First-principles data

| compound | symmetry | system | method | result |
|---|---|---|---|---|
| InOF | Fddd | - | r2SCAN | bulk modulus 159 GPa |
| K₄ZnBeO₄ | I222 | - | r2SCAN | electronic permittivity by r2SCAN 2.95 |
| Ra₂Sc₂O₅ | Pbam | - | r2SCAN | density 6.97 g/cm³; energy above competing phases 21 meV/atom; cohesive energy 6.11 eV/atom |
| SrPd₃S₄ | Pm3̄n | (211) facet, terminated at a different atomic plane | r2SCAN+rVV10 | surface energy 1.1 J/m² |
| HgIn2Se4 | P-42m | - | r2SCAN | net magnetic moment 0.0 μB per atom |
| K₃Zn₂F₇ | I4/mmm | - | r2SCAN | density 3.66 g/cm³; energy above competing phases -1 meV/atom; cohesive energy 3.83 eV/atom |
| SnS with 10^17.6 sodium dopant atoms per cubic centimetre, synthesized at 250 °C with the anion share set to 1 | - | - | VASP (PBEsol) | log10 of the holes per cm³ 18.68; supersaturation -0.411 eV |
| Ca₂Ni₂O₅ | C2 | - | r2SCAN+U | largest atomic moment 0.78 μB; magnetisation 0.00 T; lead of parallel spins over the best other order -10.4 meV per magnetic atom |